- orthorhombic Eu₃Pd₄As₄ [Pmmm, orthorhombic], Eu-151 Moessbauer spectrometry: DFT (r2SCAN) mean isomer shift δ with respect to EuF₃ -9.5 mm/s
- cubic LaYRhZn [F-43m, cubic]: DFT (r2SCAN) average Bader charge of La 1.23 e, average Bader charge of Y 1.55 e, average Bader charge of Rh -1.87 e, average Bader charge of Zn -0.92 e
- wurtzite-derived orthorhombic ZnSnN₂ [Pna2₁, orthorhombic]: DFT (r2SCAN) hole eff. mass (b direction) 0.93 m₀, m*h,a 1.6 m₀, c-axis hole mass mh,c 2.0 m₀
- SrCuHgF6 [C2]: DFT (r2SCAN) spontaneous magnetization 0.088 T
- tetragonal YCoNiSi₂ [I-4m2, tetragonal]: DFT (r2SCAN) g(EF) 0.38 per eV per atom
- Li15Au4 [I-43d]: DFT (r2SCAN) real part of the dielectric function at 633 nm -15, absorptive part ε2 of the complex permittivity for 633 nm light 8.3
- rhombohedral CoAl₂Se₄ [R-3m, rhombohedral]: r2SCAN+rVV10 electron effective mass for density of states calculations 4.6 m₀, effective density of states in the conduction band at room temperature 2.4e+20 cm⁻³, energy distance to the next-lowest conduction band with the same spin orientation 0.04 eV, hole effective mass 1.2 m₀, hole density-of-states effective mass 2.0 m₀, 300 K effective density of valence-band states NV 7.1e+19 cm⁻³
- cubic Zr₆Pt₇Al₁₆ [Fm-3m, cubic]: DFT (r2SCAN) Pt–Al nearest-neighbor distance 2.52 Å, Zr–Al nearest-neighbor distance 2.91 Å
- Zr2MoPd [P4/mmm]: DFT (r2SCAN) bare Drude plasma energy 5.17 eV, minimum unscreened plasma energy over polarizations 4.81 eV, lowest bulk plasmon energy 11.55 eV, solar absorptance αs (opaque) 37 %, VLT (10 nm film) 15 %, width of the hyperbolic region 0.00 eV
- cubic MoFe₄Pt [F-43m, cubic]: DFT (r2SCAN) bare plasma frequency ωpl 3.65 eV, square root of the mean-square Fermi velocity 3.42 ×10⁵ m/s, λ × ρ0 13.0 ×10⁻¹⁶ Ω m², charge-current spin polarization Pj -15 %
- hexagonal Zr₄AlC₂S [P-6m2, hexagonal]: DFT (r2SCAN) bulk elastic modulus 147 GPa
- La3YBi2 [P-4m2]: r2SCAN+rVV10 g(EF) 0.76 per eV per atom